Relaxed structures from a DFT study of an ordered alloy with S on 1 of 16 Mo sites in Mo (Im-3m); neutral Mo15S cell of symmetry P4mm, in tension along [100]

They can include metastable forms, forms that only their symmetry keeps from distorting, and reference structures, such as a clean host or a free molecule. Many lattices were held, and may come from another functional.

The crystal with its guest (Mo15S), relaxed in r2SCAN with the lattice free:
{"group": "P4mm", "cell": {"a": 6.292, "c": 6.3}, "sites": [["Mo", "1a", 0, 0, 0.4879], ["Mo", "1b", 0.5, 0.5, 0.0011], ["Mo", "1b", 0.5, 0.5, 0.4998], ["Mo", "2c", 0, 0.5, 0.0199], ["Mo", "2c", 0, 0.5, 0.5096], ["Mo", "4d", 0.2503, 0.2503, 0.253], ["Mo", "4d", 0.2503, 0.2503, 0.7561], ["S", "1a", 0, 0, 0.9142]]}

The crystal with its guest (Mo15S), relaxed in r2SCAN with its tensile strain held at 1% and its other strains free:
{"group": "P4mm", "cell": {"a": 6.276, "c": 6.363}, "sites": [["Mo", "1a", 0, 0, 0.4887], ["Mo", "1b", 0.5, 0.5, 0.0012], ["Mo", "1b", 0.5, 0.5, 0.4996], ["Mo", "2c", 0, 0.5, 0.0213], ["Mo", "2c", 0, 0.5, 0.51], ["Mo", "4d", 0.2503, 0.2503, 0.2532], ["Mo", "4d", 0.2508, 0.2508, 0.7558], ["S", "1a", 0, 0, 0.9105]]}

The crystal with its guest (Mo15S), relaxed in r2SCAN with its tensile strain held at 2.5% and its other strains free:
{"group": "P4mm", "cell": {"a": 6.254, "c": 6.457}, "sites": [["Mo", "1a", 0, 0, 0.4896], ["Mo", "1b", 0.5, 0.5, 0.0012], ["Mo", "1b", 0.5, 0.5, 0.4992], ["Mo", "2c", 0, 0.5, 0.0234], ["Mo", "2c", 0, 0.5, 0.5107], ["Mo", "4d", 0.2503, 0.2503, 0.2535], ["Mo", "4d", 0.2514, 0.2514, 0.7554], ["S", "1a", 0, 0, 0.905]]}

The crystal with its guest (Mo15S), relaxed in r2SCAN with its tensile strain held at 5% and its other strains free:
{"group": "P4mm", "cell": {"a": 6.218, "c": 6.615}, "sites": [["Mo", "1a", 0, 0, 0.4902], ["Mo", "1b", 0.5, 0.5, 0.0006], ["Mo", "1b", 0.5, 0.5, 0.498], ["Mo", "2c", 0, 0.5, 0.0274], ["Mo", "2c", 0, 0.5, 0.512], ["Mo", "4d", 0.2502, 0.2502, 0.2541], ["Mo", "4d", 0.2524, 0.2524, 0.7545], ["S", "1a", 0, 0, 0.8961]]}

The crystal with its guest (Mo15S), relaxed in r2SCAN with its tensile strain held at 7.5% and its other strains free:
{"group": "P4mm", "cell": {"a": 6.183, "c": 6.772}, "sites": [["Mo", "1a", 0, 0, 0.4904], ["Mo", "1b", 0.5, 0.5, 0.4953], ["Mo", "1b", 0.5, 0.5, 0.9986], ["Mo", "2c", 0, 0.5, 0.0328], ["Mo", "2c", 0, 0.5, 0.5137], ["Mo", "4d", 0.2499, 0.2499, 0.2552], ["Mo", "4d", 0.2533, 0.2533, 0.7531], ["S", "1a", 0, 0, 0.8877]]}

The crystal with its guest (Mo15S), relaxed in r2SCAN with its tensile strain held at 10% and its other strains free:
{"group": "P4mm", "cell": {"a": 6.145, "c": 6.93}, "sites": [["Mo", "1a", 0, 0, 0.491], ["Mo", "1b", 0.5, 0.5, 0.4909], ["Mo", "1b", 0.5, 0.5, 0.9951], ["Mo", "2c", 0, 0.5, 0.0401], ["Mo", "2c", 0, 0.5, 0.5141], ["Mo", "4d", 0.2494, 0.2494, 0.2572], ["Mo", "4d", 0.2544, 0.2544, 0.7511], ["S", "1a", 0, 0, 0.8801]]}

The crystal with its guest (Mo15S), relaxed in r2SCAN with its tensile strain held at 12.5% and its other strains free:
{"group": "P4mm", "cell": {"a": 6.109, "c": 7.087}, "sites": [["Mo", "1a", 0, 0, 0.4916], ["Mo", "1b", 0.5, 0.5, 0.4856], ["Mo", "1b", 0.5, 0.5, 0.9917], ["Mo", "2c", 0, 0.5, 0.049], ["Mo", "2c", 0, 0.5, 0.5131], ["Mo", "4d", 0.249, 0.249, 0.2603], ["Mo", "4d", 0.2557, 0.2557, 0.7481], ["S", "1a", 0, 0, 0.8719]]}

The crystal with its guest (Mo15S), relaxed in r2SCAN with its tensile strain held at 17.5% and its other strains free:
{"group": "P4mm", "cell": {"a": 6.033, "c": 7.402}, "sites": [["Mo", "1a", 0, 0, 0.4919], ["Mo", "1b", 0.5, 0.5, 0.4761], ["Mo", "1b", 0.5, 0.5, 0.9904], ["Mo", "2c", 0, 0.5, 0.061], ["Mo", "2c", 0, 0.5, 0.5126], ["Mo", "4d", 0.2483, 0.2483, 0.2646], ["Mo", "4d", 0.2587, 0.2587, 0.7436], ["S", "1a", 0, 0, 0.8602]]}

The crystal with its guest (Mo15S), relaxed in r2SCAN with its tensile strain held at 20% and its other strains free:
{"group": "P4mm", "cell": {"a": 5.985, "c": 7.56}, "sites": [["Mo", "1a", 0, 0, 0.4931], ["Mo", "1b", 0.5, 0.5, 0.4709], ["Mo", "1b", 0.5, 0.5, 0.9933], ["Mo", "2c", 0, 0.5, 0.0631], ["Mo", "2c", 0, 0.5, 0.5129], ["Mo", "4d", 0.2478, 0.2478, 0.2648], ["Mo", "4d", 0.2604, 0.2604, 0.7429], ["S", "1a", 0, 0, 0.8584]]}

The crystal with its guest (Mo15S), relaxed in r2SCAN with its tensile strain held at 15% and its other strains free:
{"group": "P4mm", "cell": {"a": 6.072, "c": 7.245}, "sites": [["Mo", "1a", 0, 0, 0.4916], ["Mo", "1b", 0.5, 0.5, 0.4798], ["Mo", "1b", 0.5, 0.5, 0.9918], ["Mo", "2c", 0, 0.5, 0.056], ["Mo", "2c", 0, 0.5, 0.5127], ["Mo", "4d", 0.2485, 0.2485, 0.2628], ["Mo", "4d", 0.2574, 0.2574, 0.7455], ["S", "1a", 0, 0, 0.8647]]}

The crystal with its guest (Mo15S), relaxed in PBEsol with the lattice free:
{"group": "P4mm", "cell": {"a": 6.245, "c": 6.245}, "sites": [["Mo", "1a", 0, 0, 0.4899], ["Mo", "1b", 0.5, 0.5, 0.001], ["Mo", "1b", 0.5, 0.5, 0.4987], ["Mo", "2c", 0, 0.5, 0.0165], ["Mo", "2c", 0, 0.5, 0.507], ["Mo", "4d", 0.249, 0.249, 0.756], ["Mo", "4d", 0.2498, 0.2498, 0.2518], ["S", "1a", 0, 0, 0.9305]]}

The crystal with its guest (Mo15S), relaxed in PBEsol with its tensile strain held at 1% and its other strains free:
{"group": "P4mm", "cell": {"a": 6.228, "c": 6.307}, "sites": [["Mo", "1a", 0, 0, 0.491], ["Mo", "1b", 0.5, 0.5, 0.0011], ["Mo", "1b", 0.5, 0.5, 0.4982], ["Mo", "2c", 0, 0.5, 0.0175], ["Mo", "2c", 0, 0.5, 0.5072], ["Mo", "4d", 0.2494, 0.2494, 0.7558], ["Mo", "4d", 0.2497, 0.2497, 0.2518], ["S", "1a", 0, 0, 0.928]]}

The crystal with its guest (Mo15S), relaxed in PBEsol with its tensile strain held at 2.5% and its other strains free:
{"group": "P4mm", "cell": {"a": 6.203, "c": 6.401}, "sites": [["Mo", "1a", 0, 0, 0.4922], ["Mo", "1b", 0.5, 0.5, 0.0014], ["Mo", "1b", 0.5, 0.5, 0.4975], ["Mo", "2c", 0, 0.5, 0.0191], ["Mo", "2c", 0, 0.5, 0.5074], ["Mo", "4d", 0.2496, 0.2496, 0.2519], ["Mo", "4d", 0.2499, 0.2499, 0.7556], ["S", "1a", 0, 0, 0.9246]]}

The crystal with its guest (Mo15S), relaxed in PBEsol with its tensile strain held at 5% and its other strains free:
{"group": "P4mm", "cell": {"a": 6.164, "c": 6.557}, "sites": [["Mo", "1a", 0, 0, 0.4931], ["Mo", "1b", 0.5, 0.5, 0.0017], ["Mo", "1b", 0.5, 0.5, 0.4956], ["Mo", "2c", 0, 0.5, 0.0216], ["Mo", "2c", 0, 0.5, 0.5078], ["Mo", "4d", 0.2494, 0.2494, 0.2519], ["Mo", "4d", 0.2506, 0.2506, 0.7554], ["S", "1a", 0, 0, 0.9201]]}

The crystal with its guest (Mo15S), relaxed in PBEsol with its tensile strain held at 7.5% and its other strains free:
{"group": "P4mm", "cell": {"a": 6.122, "c": 6.713}, "sites": [["Mo", "1a", 0, 0, 0.4939], ["Mo", "1b", 0.5, 0.5, 0.0017], ["Mo", "1b", 0.5, 0.5, 0.4926], ["Mo", "2c", 0, 0.5, 0.0248], ["Mo", "2c", 0, 0.5, 0.5083], ["Mo", "4d", 0.2491, 0.2491, 0.252], ["Mo", "4d", 0.2513, 0.2513, 0.7552], ["S", "1a", 0, 0, 0.9151]]}

The crystal with its guest (Mo15S), relaxed in PBEsol with its tensile strain held at 10% and its other strains free:
{"group": "P4mm", "cell": {"a": 6.083, "c": 6.869}, "sites": [["Mo", "1a", 0, 0, 0.4939], ["Mo", "1b", 0.5, 0.5, 0.0017], ["Mo", "1b", 0.5, 0.5, 0.4881], ["Mo", "2c", 0, 0.5, 0.0307], ["Mo", "2c", 0, 0.5, 0.5094], ["Mo", "4d", 0.2488, 0.2488, 0.2531], ["Mo", "4d", 0.2529, 0.2529, 0.755], ["S", "1a", 0, 0, 0.9022]]}

The crystal with its guest (Mo15S), relaxed in PBEsol with its tensile strain held at 15% and its other strains free:
{"group": "P4mm", "cell": {"a": 6.005, "c": 7.182}, "sites": [["Mo", "1a", 0, 0, 0.4943], ["Mo", "1b", 0.5, 0.5, 0.0062], ["Mo", "1b", 0.5, 0.5, 0.4756], ["Mo", "2c", 0, 0.5, 0.0452], ["Mo", "2c", 0, 0.5, 0.5089], ["Mo", "4d", 0.2476, 0.2476, 0.2578], ["Mo", "4d", 0.258, 0.258, 0.7517], ["S", "1a", 0, 0, 0.8763]]}

The crystal with its guest (Mo15S), relaxed in PBEsol with its tensile strain held at 17.5% and its other strains free:
{"group": "P4mm", "cell": {"a": 5.954, "c": 7.338}, "sites": [["Mo", "1a", 0, 0, 0.4966], ["Mo", "1b", 0.5, 0.5, 0.0085], ["Mo", "1b", 0.5, 0.5, 0.473], ["Mo", "2c", 0, 0.5, 0.0477], ["Mo", "2c", 0, 0.5, 0.5081], ["Mo", "4d", 0.2471, 0.2471, 0.2587], ["Mo", "4d", 0.2599, 0.2599, 0.7506], ["S", "1a", 0, 0, 0.8715]]}

The crystal with its guest (Mo15S), relaxed in PBEsol with its tensile strain held at 12.5% and its other strains free:
{"group": "P4mm", "cell": {"a": 6.047, "c": 7.026}, "sites": [["Mo", "1a", 0, 0, 0.4934], ["Mo", "1b", 0.5, 0.5, 0.0039], ["Mo", "1b", 0.5, 0.5, 0.4811], ["Mo", "2c", 0, 0.5, 0.0393], ["Mo", "2c", 0, 0.5, 0.5091], ["Mo", "4d", 0.2482, 0.2482, 0.2561], ["Mo", "4d", 0.2557, 0.2557, 0.7533], ["S", "1a", 0, 0, 0.8857]]}

The crystal with its guest (Mo15S), relaxed in RPBE with the lattice free:
{"group": "P4mm", "cell": {"a": 6.341, "c": 6.348}, "sites": [["Mo", "1a", 0, 0, 0.4889], ["Mo", "1b", 0.5, 0.5, 0.0009], ["Mo", "1b", 0.5, 0.5, 0.4991], ["Mo", "2c", 0, 0.5, 0.0191], ["Mo", "2c", 0, 0.5, 0.5085], ["Mo", "4d", 0.25, 0.25, 0.7563], ["Mo", "4d", 0.2503, 0.2503, 0.253], ["S", "1a", 0, 0, 0.917]]}

The crystal with its guest (Mo15S), relaxed in RPBE with its tensile strain held at 1% and its other strains free:
{"group": "P4mm", "cell": {"a": 6.324, "c": 6.412}, "sites": [["Mo", "1a", 0, 0, 0.4898], ["Mo", "1b", 0.5, 0.5, 0.001], ["Mo", "1b", 0.5, 0.5, 0.4988], ["Mo", "2c", 0, 0.5, 0.0204], ["Mo", "2c", 0, 0.5, 0.5089], ["Mo", "4d", 0.2502, 0.2502, 0.253], ["Mo", "4d", 0.2505, 0.2505, 0.756], ["S", "1a", 0, 0, 0.9141]]}

The crystal with its guest (Mo15S), relaxed in RPBE with its tensile strain held at 2.5% and its other strains free:
{"group": "P4mm", "cell": {"a": 6.301, "c": 6.507}, "sites": [["Mo", "1a", 0, 0, 0.4906], ["Mo", "1b", 0.5, 0.5, 0.001], ["Mo", "1b", 0.5, 0.5, 0.4982], ["Mo", "2c", 0, 0.5, 0.0224], ["Mo", "2c", 0, 0.5, 0.5095], ["Mo", "4d", 0.2501, 0.2501, 0.2533], ["Mo", "4d", 0.2511, 0.2511, 0.7556], ["S", "1a", 0, 0, 0.9092]]}

The crystal with its guest (Mo15S), relaxed in RPBE with its tensile strain held at 5% and its other strains free:
{"group": "P4mm", "cell": {"a": 6.262, "c": 6.665}, "sites": [["Mo", "1a", 0, 0, 0.4913], ["Mo", "1b", 0.5, 0.5, 0.0008], ["Mo", "1b", 0.5, 0.5, 0.4967], ["Mo", "2c", 0, 0.5, 0.0261], ["Mo", "2c", 0, 0.5, 0.5104], ["Mo", "4d", 0.2499, 0.2499, 0.2537], ["Mo", "4d", 0.252, 0.252, 0.7551], ["S", "1a", 0, 0, 0.9012]]}

The crystal with its guest (Mo15S), relaxed in RPBE with its tensile strain held at 7.5% and its other strains free:
{"group": "P4mm", "cell": {"a": 6.225, "c": 6.824}, "sites": [["Mo", "1a", 0, 0, 0.4916], ["Mo", "1b", 0.5, 0.5, 0.4936], ["Mo", "1b", 0.5, 0.5, 0.9997], ["Mo", "2c", 0, 0.5, 0.0313], ["Mo", "2c", 0, 0.5, 0.5117], ["Mo", "4d", 0.2496, 0.2496, 0.2545], ["Mo", "4d", 0.253, 0.253, 0.7541], ["S", "1a", 0, 0, 0.8933]]}

The crystal with its guest (Mo15S), relaxed in RPBE with its tensile strain held at 10% and its other strains free:
{"group": "P4mm", "cell": {"a": 6.187, "c": 6.983}, "sites": [["Mo", "1a", 0, 0, 0.4915], ["Mo", "1b", 0.5, 0.5, 0.4883], ["Mo", "1b", 0.5, 0.5, 0.9978], ["Mo", "2c", 0, 0.5, 0.0391], ["Mo", "2c", 0, 0.5, 0.5123], ["Mo", "4d", 0.2491, 0.2491, 0.2566], ["Mo", "4d", 0.2545, 0.2545, 0.7522], ["S", "1a", 0, 0, 0.883]]}

The crystal with its guest (Mo15S), relaxed in RPBE with its tensile strain held at 12.5% and its other strains free:
{"group": "P4mm", "cell": {"a": 6.149, "c": 7.142}, "sites": [["Mo", "1a", 0, 0, 0.492], ["Mo", "1b", 0.5, 0.5, 0.4822], ["Mo", "1b", 0.5, 0.5, 0.9962], ["Mo", "2c", 0, 0.5, 0.0474], ["Mo", "2c", 0, 0.5, 0.5117], ["Mo", "4d", 0.2486, 0.2486, 0.2594], ["Mo", "4d", 0.2563, 0.2563, 0.7496], ["S", "1a", 0, 0, 0.8742]]}

The crystal with its guest (Mo15S), relaxed in RPBE with its tensile strain held at 17.5% and its other strains free:
{"group": "P4mm", "cell": {"a": 6.066, "c": 7.459}, "sites": [["Mo", "1a", 0, 0, 0.4929], ["Mo", "1b", 0.5, 0.5, 0.0021], ["Mo", "1b", 0.5, 0.5, 0.4719], ["Mo", "2c", 0, 0.5, 0.0572], ["Mo", "2c", 0, 0.5, 0.5115], ["Mo", "4d", 0.2476, 0.2476, 0.2624], ["Mo", "4d", 0.2602, 0.2602, 0.7462], ["S", "1a", 0, 0, 0.8596]]}

The crystal with its guest (Mo15S), relaxed in RPBE with its tensile strain held at 20% and its other strains free:
{"group": "P4mm", "cell": {"a": 6.011, "c": 7.618}, "sites": [["Mo", "1a", 0, 0, 0.4954], ["Mo", "1b", 0.5, 0.5, 0.0042], ["Mo", "1b", 0.5, 0.5, 0.4691], ["Mo", "2c", 0, 0.5, 0.0579], ["Mo", "2c", 0, 0.5, 0.5111], ["Mo", "4d", 0.2472, 0.2472, 0.2623], ["Mo", "4d", 0.262, 0.262, 0.7458], ["S", "1a", 0, 0, 0.8591]]}

The crystal with its guest (Mo15S), relaxed in RPBE with its tensile strain held at 15% and its other strains free:
{"group": "P4mm", "cell": {"a": 6.108, "c": 7.3}, "sites": [["Mo", "1a", 0, 0, 0.4922], ["Mo", "1b", 0.5, 0.5, 0.4755], ["Mo", "1b", 0.5, 0.5, 0.9998], ["Mo", "2c", 0, 0.5, 0.053], ["Mo", "2c", 0, 0.5, 0.5115], ["Mo", "4d", 0.248, 0.248, 0.2611], ["Mo", "4d", 0.2585, 0.2585, 0.7481], ["S", "1a", 0, 0, 0.865]]}
